When tetragonal ZrRuPtSi<sub>2</sub> [I-4m2] is calculated with MS2, the theoretical energy gap is 0.00 eV.
We ran r2SCAN meta-GGA on cubic Au<sub>4</sub>OS [P-43m] and found that its heat of formation is -0.10 eV/atom.
When rhombohedral ZrTa<sub>6</sub>C<sub>7</sub> [R-3m] (+1% [0001] uniaxial strain) is calculated with DFT (PBEsol), the mean density of states in a window of roughly ±0.4 eV centred on E<sub>F</sub> is 0.297 states/eV per atom, the strain-induced change in total energy is 1.646 meV/atom and the σ (uniaxial, tension positive) is 4.670 GPa.
When tetragonal ScPb<sub>2</sub>SbO<sub>6</sub> [P4/mmm] is calculated with optB88-vdW, the hole conductivity effective mass (directional harmonic mean) is 0.616 mₑ.